Relaxed structures from a DFT study of the reaction Si2H5* → SiH2* + SiH3* (decomposition of an adsorbed fragment; the group's SiH3 moves to a surface Ge atom that is three or more bonds from its site, and its Si atom bonds to a surface Ge atom that is two bonds from its site) at the two atoms of one dimer (Ge-Si2H5 and Ge-H) on otherwise clean Ge(001)-2×1

They can include metastable forms and reference structures, such as a clean host or a free molecule. Learned potentials proposed many of the starting structures, and made any amorphous part.

A slab (Ge112H38Si2), relaxed in r2SCAN+rVV10 with the first 64 atoms held:
152
Lattice="16.001 0 0 0 16.001 0 0 0 25" pbc="T T F"
H 2 0.829 6
H 6 0.829 6
H 10.001 0.829 6
H 14.001 0.829 6
H 2 3.171 6
H 6 3.171 6
H 10.001 3.171 6
H 14.001 3.171 6
H 2 4.829 6
H 6 4.829 6
H 10.001 4.829 6
H 14.001 4.829 6
H 2 7.171 6
H 6 7.171 6
H 10.001 7.171 6
H 14.001 7.171 6
H 2 8.83 6
H 6 8.83 6
H 10.001 8.83 6
H 14.001 8.83 6
H 2 11.172 6
H 6 11.172 6
H 10.001 11.172 6
H 14.001 11.172 6
H 2 12.83 6
H 6 12.83 6
H 10.001 12.83 6
H 14.001 12.83 6
H 2 15.172 6
H 6 15.172 6
H 10.001 15.172 6
H 14.001 15.172 6
Ge 2 2 7
Ge 6 2 7
Ge 10.001 2 7
Ge 14.001 2 7
Ge 2 6 7
Ge 6 6 7
Ge 10.001 6 7
Ge 14.001 6 7
Ge 2 10.001 7
Ge 6 10.001 7
Ge 10.001 10.001 7
Ge 14.001 10.001 7
Ge 2 14.001 7
Ge 6 14.001 7
Ge 10.001 14.001 7
Ge 14.001 14.001 7
Ge 0 2 8.414
Ge 4 2 8.414
Ge 8.001 2 8.414
Ge 12.001 2 8.414
Ge 0 6 8.414
Ge 4 6 8.414
Ge 8.001 6 8.414
Ge 12.001 6 8.414
Ge 0 10.001 8.414
Ge 4 10.001 8.414
Ge 8.001 10.001 8.414
Ge 12.001 10.001 8.414
Ge 0 14.001 8.414
Ge 4 14.001 8.414
Ge 8.001 14.001 8.414
Ge 12.001 14.001 8.414
Ge 4.028 0.005 9.836
Ge 7.952 0 9.842
Ge 11.995 0.009 9.84
Ge 15.941 0.005 9.821
Ge 4.057 3.991 9.813
Ge 7.992 3.991 9.822
Ge 12.076 3.983 9.811
Ge 15.987 4 9.829
Ge 4.016 8.006 9.815
Ge 7.963 8.009 9.826
Ge 12.053 8.017 9.798
Ge 15.957 8 9.817
Ge 4.053 11.998 9.829
Ge 7.956 11.999 9.818
Ge 12.02 11.992 9.838
Ge 15.973 12 9.826
Ge 1.97 0.005 11.142
Ge 10.051 3.944 11.118
Ge 2.036 4.003 11.145
Ge 1.979 7.996 11.146
Ge 10.034 8.014 11.111
Ge 2.017 12.003 11.147
Ge 9.969 0.039 11.214
Ge 9.971 11.97 11.168
Ge 13.968 0.031 11.32
Ge 6.016 3.973 11.305
Ge 14.03 4.005 11.332
Ge 5.974 8.008 11.304
Ge 13.995 7.982 11.312
Ge 6.017 12 11.347
Ge 13.999 11.994 11.325
Ge 5.987 0.022 11.36
Ge 10.141 5.981 12.369
Ge 1.987 2.002 12.535
Ge 2.024 6 12.544
Ge 1.985 10.001 12.53
Ge 1.99 14.006 12.533
Ge 9.913 13.979 12.528
Ge 9.911 9.972 12.571
Ge 9.918 2.036 12.652
Ge 5.994 5.991 12.704
Ge 13.97 2.014 12.813
Ge 13.994 6.002 12.795
Ge 5.975 9.979 12.803
Ge 14.014 9.984 12.77
Ge 5.985 14.011 12.802
Ge 14.028 14.015 12.751
Ge 6.024 2.025 12.85
Ge 8.198 5.977 13.739
Ge 0.073 1.877 14.129
Ge 3.902 2.138 14.127
Ge 3.956 5.864 14.133
Ge 11.882 5.874 14.078
Ge 0.091 6.124 14.116
Ge 0.083 9.855 14.138
Ge 11.901 9.905 14.076
Ge 3.888 10.125 14.126
Ge 3.896 13.879 14.131
Ge 0.082 14.137 14.135
Ge 8.066 14.134 14.14
Ge 11.928 14.093 14.07
Ge 11.897 2.245 14.187
Ge 8.035 9.891 14.2
Ge 8.065 2.055 14.307
Ge 3.002 0.012 14.92
Ge 10.892 0.157 14.932
Ge 0.989 4.002 14.918
Ge 3.024 7.982 14.914
Ge 0.968 11.996 14.912
Ge 11.053 12.01 14.926
Ge 11.195 7.887 15.302
Ge 8.585 12.025 15.336
Ge 8.826 4.245 15.367
Ge 8.699 7.75 15.36
Ge 0.609 0.01 15.747
Ge 3.382 4.001 15.746
Ge 0.63 7.978 15.744
Ge 3.359 12.001 15.738
Ge 8.542 0.02 15.757
Ge 11.372 4.117 15.792
H 11.763 7.957 16.731
H 6.432 6.012 16.755
Si 7.92 5.97 16.867
Si 8.219 12.009 17.689
H 6.804 12.372 17.951
H 8.483 10.641 18.203
H 8.274 6.035 18.316
H 9.117 12.975 18.369

A slab (Ge112H38Si2), relaxed in r2SCAN+rVV10 with the first 64 atoms held:
152
Lattice="16.001 0 0 0 16.001 0 0 0 25" pbc="T T F"
H 2 0.829 6
H 6 0.829 6
H 10.001 0.829 6
H 14.001 0.829 6
H 2 3.171 6
H 6 3.171 6
H 10.001 3.171 6
H 14.001 3.171 6
H 2 4.829 6
H 6 4.829 6
H 10.001 4.829 6
H 14.001 4.829 6
H 2 7.171 6
H 6 7.171 6
H 10.001 7.171 6
H 14.001 7.171 6
H 2 8.83 6
H 6 8.83 6
H 10.001 8.83 6
H 14.001 8.83 6
H 2 11.172 6
H 6 11.172 6
H 10.001 11.172 6
H 14.001 11.172 6
H 2 12.83 6
H 6 12.83 6
H 10.001 12.83 6
H 14.001 12.83 6
H 2 15.172 6
H 6 15.172 6
H 10.001 15.172 6
H 14.001 15.172 6
Ge 2 2 7
Ge 6 2 7
Ge 10.001 2 7
Ge 14.001 2 7
Ge 2 6 7
Ge 6 6 7
Ge 10.001 6 7
Ge 14.001 6 7
Ge 2 10.001 7
Ge 6 10.001 7
Ge 10.001 10.001 7
Ge 14.001 10.001 7
Ge 2 14.001 7
Ge 6 14.001 7
Ge 10.001 14.001 7
Ge 14.001 14.001 7
Ge 0 2 8.414
Ge 4 2 8.414
Ge 8.001 2 8.414
Ge 12.001 2 8.414
Ge 0 6 8.414
Ge 4 6 8.414
Ge 8.001 6 8.414
Ge 12.001 6 8.414
Ge 0 10.001 8.414
Ge 4 10.001 8.414
Ge 8.001 10.001 8.414
Ge 12.001 10.001 8.414
Ge 0 14.001 8.414
Ge 4 14.001 8.414
Ge 8.001 14.001 8.414
Ge 12.001 14.001 8.414
Ge 4.021 0.001 9.832
Ge 7.944 0 9.829
Ge 15.936 0.001 9.825
Ge 4.052 3.994 9.813
Ge 7.997 4.003 9.833
Ge 12.043 4.01 9.84
Ge 15.99 3.996 9.817
Ge 4.01 8 9.819
Ge 7.951 8 9.819
Ge 12.032 8.001 9.82
Ge 15.94 8.001 9.82
Ge 4.051 12.006 9.811
Ge 7.997 11.998 9.828
Ge 12.05 11.994 9.835
Ge 15.991 12.006 9.814
Ge 12.014 15.997 9.827
Ge 1.968 0.004 11.143
Ge 2.031 3.997 11.143
Ge 1.969 7.998 11.144
Ge 9.984 7.983 11.138
Ge 2.029 12.005 11.142
Ge 9.975 0.007 11.155
Ge 10.016 4.017 11.207
Ge 10.022 11.978 11.192
Ge 5.982 0.015 11.344
Ge 13.969 0.007 11.332
Ge 6.015 3.963 11.299
Ge 14.034 3.982 11.308
Ge 5.978 7.993 11.307
Ge 13.982 7.996 11.333
Ge 6.018 12.031 11.296
Ge 14.038 12.021 11.308
Ge 1.999 2 12.539
Ge 1.996 5.998 12.534
Ge 2 10.002 12.525
Ge 2 14.003 12.532
Ge 9.981 1.991 12.556
Ge 10.07 6.061 12.593
Ge 10.081 9.934 12.559
Ge 10.01 14 12.554
Ge 5.961 5.967 12.723
Ge 5.949 10.024 12.716
Ge 6.031 2.005 12.826
Ge 13.975 2.002 12.794
Ge 14 5.967 12.759
Ge 14.026 10.034 12.751
Ge 6 14.006 12.793
Ge 14.001 14.006 12.788
Ge 8.037 5.863 14.045
Ge 8.03 10.049 14.036
Ge 0.071 1.869 14.118
Ge 8.138 1.948 14.146
Ge 3.919 2.134 14.13
Ge 11.897 2.177 14.145
Ge 3.917 5.854 14.124
Ge 11.954 5.867 14.139
Ge 0.072 6.122 14.11
Ge 0.089 9.876 14.114
Ge 3.91 10.138 14.121
Ge 11.968 10.091 14.113
Ge 3.911 13.879 14.127
Ge 11.92 13.906 14.146
Ge 0.085 14.133 14.125
Ge 8.081 14.184 14.149
Ge 3.01 0.009 14.914
Ge 11.003 0.042 14.919
Ge 0.971 3.996 14.903
Ge 3.031 7.993 14.894
Ge 0.987 12.004 14.91
Ge 9.069 12.096 14.933
Ge 8.404 7.961 15.169
Ge 8.844 3.966 15.391
Ge 12.069 7.991 15.356
Ge 0.616 0.004 15.736
Ge 8.615 0.051 15.742
Ge 3.359 3.995 15.745
Ge 0.629 7.996 15.719
Ge 3.381 12.007 15.74
Ge 11.449 11.982 15.709
Ge 11.402 4.032 15.794
H 13.314 8.015 16.278
Si 10.134 7.985 16.774
H 6.206 3.564 17.179
Si 7.592 4.05 17.42
H 10.052 6.758 17.61
H 10.022 9.195 17.632
H 7.506 5.449 17.922
H 8.222 3.207 18.469

A slab (Ge112H38Si2), relaxed in r2SCAN+rVV10 with the first 64 atoms held:
152
Lattice="16.001 0 0 0 16.001 0 0 0 25" pbc="T T F"
H 2 0.829 6
H 6 0.829 6
H 10.001 0.829 6
H 14.001 0.829 6
H 2 3.171 6
H 6 3.171 6
H 10.001 3.171 6
H 14.001 3.171 6
H 2 4.829 6
H 6 4.829 6
H 10.001 4.829 6
H 14.001 4.829 6
H 2 7.171 6
H 6 7.171 6
H 10.001 7.171 6
H 14.001 7.171 6
H 2 8.83 6
H 6 8.83 6
H 10.001 8.83 6
H 14.001 8.83 6
H 2 11.172 6
H 6 11.172 6
H 10.001 11.172 6
H 14.001 11.172 6
H 2 12.83 6
H 6 12.83 6
H 10.001 12.83 6
H 14.001 12.83 6
H 2 15.172 6
H 6 15.172 6
H 10.001 15.172 6
H 14.001 15.172 6
Ge 2 2 7
Ge 6 2 7
Ge 10.001 2 7
Ge 14.001 2 7
Ge 2 6 7
Ge 6 6 7
Ge 10.001 6 7
Ge 14.001 6 7
Ge 2 10.001 7
Ge 6 10.001 7
Ge 10.001 10.001 7
Ge 14.001 10.001 7
Ge 2 14.001 7
Ge 6 14.001 7
Ge 10.001 14.001 7
Ge 14.001 14.001 7
Ge 0 2 8.414
Ge 4 2 8.414
Ge 8.001 2 8.414
Ge 12.001 2 8.414
Ge 0 6 8.414
Ge 4 6 8.414
Ge 8.001 6 8.414
Ge 12.001 6 8.414
Ge 0 10.001 8.414
Ge 4 10.001 8.414
Ge 8.001 10.001 8.414
Ge 12.001 10.001 8.414
Ge 0 14.001 8.414
Ge 4 14.001 8.414
Ge 8.001 14.001 8.414
Ge 12.001 14.001 8.414
Ge 7.941 -0.001 9.833
Ge 15.934 0 9.825
Ge 4.062 4.003 9.832
Ge 7.984 4 9.83
Ge 12.035 4.007 9.844
Ge 15.971 4.002 9.832
Ge 4.009 7.993 9.817
Ge 7.952 7.997 9.814
Ge 12.041 7.983 9.803
Ge 15.947 7.997 9.82
Ge 4.056 12.009 9.813
Ge 7.984 12.007 9.813
Ge 12.076 12.016 9.802
Ge 15.996 12.003 9.823
Ge 4.022 15.997 9.838
Ge 11.994 15.995 9.838
Ge 1.966 0 11.145
Ge 2.023 3.999 11.144
Ge 1.972 7.999 11.148
Ge 10.002 7.953 11.099
Ge 2.036 12.002 11.148
Ge 10.045 12.041 11.096
Ge 9.999 4.019 11.193
Ge 9.953 15.976 11.189
Ge 13.961 0.005 11.331
Ge 6.036 4.003 11.347
Ge 14.009 4.01 11.347
Ge 5.973 7.987 11.3
Ge 13.985 7.986 11.323
Ge 6.018 12.027 11.306
Ge 14.034 12.004 11.314
Ge 5.985 15.989 11.359
Ge 10.122 9.997 12.339
Ge 1.993 2 12.535
Ge 1.987 5.997 12.536
Ge 2.026 10 12.539
Ge 1.99 14.002 12.538
Ge 9.986 1.995 12.554
Ge 9.978 6.025 12.594
Ge 9.926 13.968 12.583
Ge 5.985 10.004 12.703
Ge 5.998 2 12.81
Ge 13.989 2.001 12.802
Ge 5.994 6.019 12.81
Ge 13.965 6.006 12.822
Ge 14.042 10 12.756
Ge 6.02 13.985 12.84
Ge 14.002 13.997 12.782
Ge 8.194 10.016 13.737
Ge 11.916 9.996 13.992
Ge 0.081 1.874 14.131
Ge 3.903 2.132 14.135
Ge 3.899 5.875 14.129
Ge 0.073 6.138 14.133
Ge 0.105 9.875 14.123
Ge 3.95 10.135 14.134
Ge 3.905 13.873 14.129
Ge 11.892 13.948 14.094
Ge 0.079 14.131 14.139
Ge 8.084 1.864 14.158
Ge 11.901 2.138 14.15
Ge 11.854 5.932 14.157
Ge 8.052 6.125 14.231
Ge 8.093 14.019 14.255
Ge 3.004 0 14.921
Ge 0.976 4.008 14.918
Ge 3.023 8.013 14.915
Ge 0.992 12.003 14.92
Ge 10.961 0.029 14.96
Ge 9.024 3.986 14.982
Ge 11.276 8.037 15.297
Ge 8.717 11.799 15.338
Ge 11.219 11.925 15.328
Ge 8.786 8.272 15.356
Ge 0.614 0.005 15.748
Ge 3.367 4.005 15.747
Ge 0.631 8.009 15.742
Ge 3.386 12.005 15.746
Ge 11.408 4.025 15.751
Ge 8.591 15.983 15.784
H 11.804 8.131 16.741
H 6.538 10.003 16.88
Si 8.029 10.025 16.897
H 13.681 11.964 17.353
Si 12.2 11.941 17.49
H 11.766 13.157 18.225
H 8.479 10.029 18.319
H 11.802 10.737 18.261

A slab (Ge112H40Si2), relaxed in r2SCAN+rVV10 with the first 64 atoms held:
154
Lattice="16.001 0 0 0 16.001 0 0 0 25" pbc="T T F"
H 2 0.829 6
H 6 0.829 6
H 10.001 0.829 6
H 14.001 0.829 6
H 2 3.171 6
H 6 3.171 6
H 10.001 3.171 6
H 14.001 3.171 6
H 2 4.829 6
H 6 4.829 6
H 10.001 4.829 6
H 14.001 4.829 6
H 2 7.171 6
H 6 7.171 6
H 10.001 7.171 6
H 14.001 7.171 6
H 2 8.83 6
H 6 8.83 6
H 10.001 8.83 6
H 14.001 8.83 6
H 2 11.172 6
H 6 11.172 6
H 10.001 11.172 6
H 14.001 11.172 6
H 2 12.83 6
H 6 12.83 6
H 10.001 12.83 6
H 14.001 12.83 6
H 2 15.172 6
H 6 15.172 6
H 10.001 15.172 6
H 14.001 15.172 6
Ge 2 2 7
Ge 6 2 7
Ge 10.001 2 7
Ge 14.001 2 7
Ge 2 6 7
Ge 6 6 7
Ge 10.001 6 7
Ge 14.001 6 7
Ge 2 10.001 7
Ge 6 10.001 7
Ge 10.001 10.001 7
Ge 14.001 10.001 7
Ge 2 14.001 7
Ge 6 14.001 7
Ge 10.001 14.001 7
Ge 14.001 14.001 7
Ge 0 2 8.414
Ge 4 2 8.414
Ge 8.001 2 8.414
Ge 12.001 2 8.414
Ge 0 6 8.414
Ge 4 6 8.414
Ge 8.001 6 8.414
Ge 12.001 6 8.414
Ge 0 10.001 8.414
Ge 4 10.001 8.414
Ge 8.001 10.001 8.414
Ge 12.001 10.001 8.414
Ge 0 14.001 8.414
Ge 4 14.001 8.414
Ge 8.001 14.001 8.414
Ge 12.001 14.001 8.414
Ge 4.028 0.003 9.839
Ge 7.946 0.003 9.836
Ge 11.995 0.008 9.836
Ge 15.938 0.001 9.824
Ge 4.055 3.991 9.813
Ge 7.983 3.994 9.813
Ge 12.072 3.985 9.804
Ge 15.991 3.999 9.826
Ge 4.016 8.008 9.818
Ge 7.958 8.005 9.817
Ge 12.046 8.015 9.798
Ge 15.955 8.003 9.819
Ge 4.061 11.998 9.832
Ge 7.976 12 9.828
Ge 12.022 11.992 9.842
Ge 15.973 12 9.833
Ge 1.969 -0.001 11.145
Ge 2.035 4.001 11.147
Ge 10.042 3.958 11.102
Ge 1.978 8.003 11.148
Ge 10.016 8.041 11.098
Ge 2.023 12.003 11.148
Ge 9.961 0.022 11.193
Ge 9.988 11.976 11.192
Ge 13.963 0.004 11.324
Ge 6.015 3.975 11.305
Ge 14.027 3.998 11.32
Ge 5.978 8.021 11.305
Ge 13.99 8.008 11.314
Ge 6.03 12 11.35
Ge 13.999 11.992 11.336
Ge 5.99 0.008 11.363
Ge 10.119 6.001 12.344
Ge 1.989 1.999 12.534
Ge 2.028 6.003 12.539
Ge 1.99 10.003 12.538
Ge 1.991 14.003 12.54
Ge 9.95 14.004 12.536
Ge 9.922 2.032 12.59
Ge 9.955 9.96 12.575
Ge 5.987 5.999 12.698
Ge 6.017 2.017 12.84
Ge 13.996 2.003 12.792
Ge 14.038 6.004 12.761
Ge 6.002 9.988 12.818
Ge 13.984 9.991 12.803
Ge 6.01 14.001 12.82
Ge 13.999 14.004 12.784
Ge 8.189 5.997 13.74
Ge 11.911 6.006 13.999
Ge 0.081 1.868 14.138
Ge 3.902 2.129 14.127
Ge 11.886 2.059 14.115
Ge 3.953 5.869 14.131
Ge 0.106 6.126 14.121
Ge 0.077 9.859 14.137
Ge 11.859 9.976 14.1
Ge 3.903 10.13 14.131
Ge 3.907 13.871 14.134
Ge 11.886 13.965 14.09
Ge 0.077 14.126 14.137
Ge 8.111 14.084 14.148
Ge 8.082 9.932 14.196
Ge 8.083 1.992 14.263
Ge 3.006 -0.001 14.922
Ge 0.994 3.997 14.915
Ge 3.028 7.992 14.915
Ge 0.971 11.992 14.922
Ge 10.894 0.01 14.985
Ge 11.192 4.084 15.317
Ge 8.697 4.215 15.345
Ge 11.226 7.941 15.314
Ge 8.732 7.766 15.351
Ge 8.691 12.015 15.383
Ge 11.193 11.977 15.351
Ge 3.385 3.999 15.742
Ge 0.634 7.987 15.745
Ge 3.362 12 15.746
Ge 0.613 15.997 15.75
Ge 8.53 15.996 15.765
H 11.78 4.113 16.739
H 11.789 7.883 16.746
H 11.778 12.008 16.775
H 6.521 6.008 16.888
Si 8.013 5.996 16.892
Si 7.967 12 17.647
H 6.503 12.246 17.71
H 8.259 10.667 18.238
H 8.475 5.997 18.311
H 8.677 13.044 18.426

A slab (Ge112H38Si2), relaxed in r2SCAN+rVV10 with the first 64 atoms held:
152
Lattice="16.001 0 0 0 16.001 0 0 0 25" pbc="T T F"
H 2 0.829 6
H 6 0.829 6
H 10.001 0.829 6
H 14.001 0.829 6
H 2 3.171 6
H 6 3.171 6
H 10.001 3.171 6
H 14.001 3.171 6
H 2 4.829 6
H 6 4.829 6
H 10.001 4.829 6
H 14.001 4.829 6
H 2 7.171 6
H 6 7.171 6
H 10.001 7.171 6
H 14.001 7.171 6
H 2 8.83 6
H 6 8.83 6
H 10.001 8.83 6
H 14.001 8.83 6
H 2 11.172 6
H 6 11.172 6
H 10.001 11.172 6
H 14.001 11.172 6
H 2 12.83 6
H 6 12.83 6
H 10.001 12.83 6
H 14.001 12.83 6
H 2 15.172 6
H 6 15.172 6
H 10.001 15.172 6
H 14.001 15.172 6
Ge 2 2 7
Ge 6 2 7
Ge 10.001 2 7
Ge 14.001 2 7
Ge 2 6 7
Ge 6 6 7
Ge 10.001 6 7
Ge 14.001 6 7
Ge 2 10.001 7
Ge 6 10.001 7
Ge 10.001 10.001 7
Ge 14.001 10.001 7
Ge 2 14.001 7
Ge 6 14.001 7
Ge 10.001 14.001 7
Ge 14.001 14.001 7
Ge 0 2 8.414
Ge 4 2 8.414
Ge 8.001 2 8.414
Ge 12.001 2 8.414
Ge 0 6 8.414
Ge 4 6 8.414
Ge 8.001 6 8.414
Ge 12.001 6 8.414
Ge 0 10.001 8.414
Ge 4 10.001 8.414
Ge 8.001 10.001 8.414
Ge 12.001 10.001 8.414
Ge 0 14.001 8.414
Ge 4 14.001 8.414
Ge 8.001 14.001 8.414
Ge 12.001 14.001 8.414
Ge 4.028 0.003 9.837
Ge 7.948 0.003 9.836
Ge 11.991 0.008 9.84
Ge 15.939 0.001 9.822
Ge 4.055 3.991 9.812
Ge 7.984 3.994 9.815
Ge 12.072 3.985 9.805
Ge 15.992 3.999 9.825
Ge 4.014 8.008 9.814
Ge 7.959 8.005 9.818
Ge 12.044 8.015 9.8
Ge 15.955 8.003 9.818
Ge 4.062 11.998 9.832
Ge 7.977 12 9.83
Ge 12.023 11.992 9.843
Ge 15.973 12 9.832
Ge 1.97 0 11.143
Ge 2.035 4.002 11.146
Ge 10.043 3.954 11.105
Ge 1.978 8.003 11.146
Ge 10.018 8.045 11.108
Ge 2.024 12.005 11.146
Ge 9.96 0.024 11.204
Ge 9.99 11.981 11.195
Ge 13.964 0.002 11.322
Ge 6.014 3.973 11.305
Ge 14.029 3.997 11.319
Ge 5.973 8.021 11.298
Ge 13.99 8.007 11.312
Ge 14.001 11.992 11.335
Ge 5.988 0.008 11.359
Ge 6.03 12 11.351
Ge 10.115 5.995 12.347
Ge 1.989 2 12.532
Ge 2.026 6.003 12.538
Ge 1.99 10.004 12.535
Ge 1.993 14.005 12.539
Ge 9.913 2.042 12.61
Ge 9.947 9.974 12.586
Ge 9.94 13.999 12.551
Ge 5.98 6.002 12.692
Ge 6.014 2.015 12.839
Ge 14.001 2.002 12.788
Ge 14.038 6.002 12.76
Ge 5.999 9.983 12.814
Ge 13.986 9.99 12.801
Ge 6.007 14.004 12.818
Ge 14 14.003 12.782
Ge 8.179 6.003 13.737
Ge 11.918 5.991 14.007
Ge 0.082 1.865 14.136
Ge 3.899 2.127 14.125
Ge 11.901 2.061 14.123
Ge 3.952 5.868 14.13
Ge 0.105 6.124 14.119
Ge 0.078 9.858 14.134
Ge 11.869 9.98 14.107
Ge 3.902 10.128 14.127
Ge 3.908 13.869 14.135
Ge 11.898 13.946 14.101
Ge 0.078 14.125 14.132
Ge 8.069 9.928 14.203
Ge 8.096 14.093 14.156
Ge 8.068 1.987 14.275
Ge 0.992 3.995 14.915
Ge 3.027 7.99 14.913
Ge 0.973 11.991 14.915
Ge 3.005 15.997 14.921
Ge 10.911 0.003 14.965
Ge 11.193 4.075 15.346
Ge 8.675 4.216 15.343
Ge 11.227 7.937 15.304
Ge 8.732 7.765 15.351
Ge 8.671 12.016 15.383
Ge 11.193 11.972 15.389
Ge 3.385 3.997 15.74
Ge 0.633 7.986 15.742
Ge 3.362 11.997 15.745
Ge 0.612 15.995 15.748
Ge 8.545 15.997 15.771
H 11.786 7.887 16.737
H 6.504 6.027 16.878
Si 7.996 6 16.889
Si 7.916 11.992 17.637
H 6.448 12.215 17.676
H 8.219 10.665 18.235
H 8.452 6.001 18.309
H 8.595 13.049 18.428
